{"formula": "SiC", "sg": "P6_3/mmc", "xc": "DFT-r2SCAN", "density of electronic states g(E) within roughly 0.2 eV on either side of the Fermi level [states/eV per atom]": 0.092}
{"formula": "WSnS2Se2", "case": "two-dimensional crystal", "xc": "DFT-PBEsol", "remark": "doubtful", "WF [eV]": 5.32}
{"formula": "In2Ga3P3As2", "sg": "Cm", "xc": "DFT-PBE", "remark": "without LO-TO splitting", "highest optical phonon frequency at Γ [cm⁻¹]": 349}
{"formula": "Gd2AgGe2", "sg": "P4/mbm", "xc": "DFT-PBE", "computed band gap [eV]": 0.00}
{"formula": "YbReMnSb2", "sg": "P3m1", "case": "-0.75% uniaxial strain along [0001]", "xc": "DFT-PBE", "a-axis lattice constant [angstrom]": 3.987, "c-axis lattice parameter [angstrom]": 8.374, "mass per unit volume [g/cm^3]": 9.476, "avg. NN distance rNN [angstrom]": 2.737, "minimum first-shell coordination distance d_min of Sb [angstrom]": 2.647, "distance from Sb to its farthest first-shell neighbor [angstrom]": 2.737}
{"formula": "HfNb2N3", "sg": "Immm", "case": "under 3 GPa", "xc": "DFT-r2SCAN", "density of electronic states g(E) within roughly 0.2 eV on either side of the Fermi level [states/eV per atom]": 0.274}
{"formula": "ZnCdSi2O6", "sg": "R3", "case": "under uniaxial strain of +1% in the [1-100] direction", "xc": "DFT-PBEsol", "mean lateral strain ε_lat [%]": -0.292}
{"formula": "ReTi3S7Te", "sg": "P3m1", "xc": "r²SCAN+rVV10", "net magnetic moment μ [Bohr magnetons per atom]": 0.07}
{"formula": "CrTi2ZrC4", "sg": "C2/m", "xc": "DFT-PBEsol", "net magnetic moment μ [Bohr magnetons per atom]": 0.15}
{"formula": "CdSnS2", "sg": "P4mm", "case": "at the lattice parameters of SnMgS2", "xc": "DFT (LDA)", "density of electronic states g(E) within roughly 0.2 eV on either side of the Fermi level [states/eV per atom]": 0.116}
{"formula": "ordered Cd0.5Zn0.5S", "sg": "R3m", "xc": "HSE06@PBE", "computed smallest valence-to-conduction band gap at the same k-point [eV]": 2.392}
{"formula": "Cd5S2Se2Te", "sg": "I-4m2", "case": "-1.5% uniaxial strain along [001]", "xc": "DFT-PBEsol", "lowest Γ-point phonon frequency excluding acoustic modes (imaginary reported as negative) [cm⁻¹]": 29.38}
{"formula": "TiWIr2O8", "sg": "Pm", "xc": "DFT-PBE", "mean bond length between the Ir site and its 6 nearest neighbours [angstrom]": 2.017}
{"formula": "GeBi3SbTe7", "sg": "P3m1", "case": "(0001) plane strained biaxially by -0.75%", "xc": "rVV10", "hole eff. mass (directional harmonic avg.) [m₀]": 0.088, "strain energy [meV per atom]": 0.774, "average in-plane stress (σxx + σyy)/2 (tensile > 0) [GPa]": -0.496}
{"formula": "RuHgP2", "sg": "R3m", "case": "under 1.5 GPa", "xc": "DFT-r2SCAN", "a-axis lattice constant [angstrom]": 3.819, "c-axis lattice parameter [angstrom]": 19.36, "mass per unit volume [g/cm^3]": 7.406, "avg. NN distance rNN [angstrom]": 2.283, "minimum first-shell coordination distance d_min of Hg [angstrom]": 2.500, "distance from Hg to its farthest first-shell neighbor [angstrom]": 2.553}
{"formula": "ZrMnNaF7", "sg": "Cmcm", "xc": "DFT-r2SCAN", "net magnetic moment μ [Bohr magnetons per atom]": 0.50}